{"compound": "barium oxide (100) on a phosphorus(010) substrate", "method": "r2SCAN+rVV10", "interface separation energy [J m⁻²]": 0.469, "d_min (film–substrate) [angstrom]": 3.54, "interface dipole [eV]": -1.28}